Compound & Space group & Case & Method & Result \\
\hline
C2CuN2Se2 & P2_1/c, No. 14 & on the lattice of C2HgN2Se2 & r2SCAN+D3(BJ) & density of states within about 0.4 eV of the Fermi level 0.307 states/eV per atom; spin polarisation near the Fermi level -45.07 %; largest spin moment on one atom 0.332 μB \\
CuKSe3U & Cmcm, No. 63 & - & DFT-LDA & density of states within about 0.4 eV of the Fermi level 1.080 states/eV per atom; spin polarisation near the Fermi level 96.92 %; largest spin moment on one atom 1.831 μB \\
Co9Hf2Ta & R-3m, No. 166 & +1.5% biaxial strain in the (0001) plane & rMS-RPBEl & density of states within about 0.4 eV of the Fermi level 1.376 states/eV per atom \\
AgAl3InRu2 & Amm2, No. 38 & - & HSE & density of states within about 0.4 eV of the Fermi level 0.218 states/eV per atom \\